Simulation summary

reconstructed clean β-Si3N4(0001) surface after replacement of 2.0 N atoms per nm² with 3 F each, simulation cell with a 1.50 nm² cross-section parallel to the surface; r2SCAN+rVV10 (remark: a rebuilt layer, which a real surface needn't reach); number of broken back bonds in the cell: 3
the gas-phase dissociative electron attachment e⁻ + FeOBr2 → FeBr2⁻ + O; r2SCAN-D4//ωB97X-D3(BJ) (remark: not checked against measurements); thermochemical threshold energy at 0 K: 1.16 eV
ZnTe [F-43m], extrinsic stacking fault on (111), repeated every 57 Å; TASK on r2SCAN geometries (remark: not checked against measurements; a shift away from the gap comes only from the repetition); theoretical band gap narrowing: -0.002 eV; valence band edge relative to the perfect crystal's: 0.006 eV; conduction band edge relative to the perfect crystal's: 0.008 eV
OH-terminated a-InGaZnO4 with 3.4 HCl/nm² adsorbed (rearranged structure), removal of one surface atom as H2O(g), simulation cell with a 1.16 nm² cross-section parallel to the surface; rev-vdW-DF2//r2SCAN+rVV10 (remark: not checked against measurements; a rebuilt layer, which a real surface needn't reach; an upper bound; one patch of a glass that a learned potential made); removal energy (at the easiest site found, with any ligands taken from the surface): 0.88 eV